Formula  Functional  Result
junction between Ge and Si<sub>0.5625</sub>Ge<sub>0.34375</sub>Sn<sub>0.09375</sub>, pseudomorphic on Ge(001)  HSE06 + spin-orbit coupling  hole barrier from the first layer into the second 0.306 eV; calculated first layer's gap 0.716 eV; calculated second layer's gap 0.759 eV
ZnSe/Si0.125Ge0.875 on GaAs(110)  HSE06 + spin-orbit coupling  hole barrier from the first layer into the second -1.49 eV; calculated first layer's gap 2.32 eV; calculated second layer's gap 0.764 eV
junction between Al<sub>0.0625</sub>Ga<sub>0.9375</sub>As and MgS, pseudomorphic on MgS(110)  HSE06 + spin-orbit coupling  hole barrier from the first layer into the second 2.71 eV; calculated first layer's gap 1.38 eV; calculated second layer's gap 4.54 eV
Ge/Si0.53125Ge0.34375Sn0.125 on Ge(001)  HSE06 + spin-orbit coupling  hole barrier from the first layer into the second 0.236 eV; calculated first layer's gap 0.716 eV
Ca0.5Pb0.5HfO3/K0.5Na0.5TaO3 on Ca0.5Pb0.5HfO3(001)  a dielectric-dependent hybrid + spin-orbit coupling  hole barrier from the first layer into the second 0.932 eV; calculated first layer's gap 4.39 eV; calculated second layer's gap 3.73 eV
junction between InAs<sub>0.375</sub>P<sub>0.625</sub> and Hg<sub>0.1875</sub>Cd<sub>0.8125</sub>Se, pseudomorphic on GaSb(110)  HSE06 + spin-orbit coupling  hole barrier from the first layer into the second 0.441 eV; calculated first layer's gap 0.579 eV; calculated second layer's gap 1.04 eV
LaScO3/Ba0.5Pb0.5HfO3 on LaScO3(001)  a dielectric-dependent hybrid + spin-orbit coupling  hole barrier from the first layer into the second -0.492 eV; calculated first layer's gap 6.17 eV; calculated second layer's gap 4.00 eV
junction between SrGeO<sub>3</sub> and CaSnO<sub>3</sub>, pseudomorphic on SrTiO<sub>3</sub>(001)  a dielectric-dependent hybrid + spin-orbit coupling  hole barrier from the first layer into the second 0.770 eV; calculated first layer's gap 2.21 eV; calculated second layer's gap 5.19 eV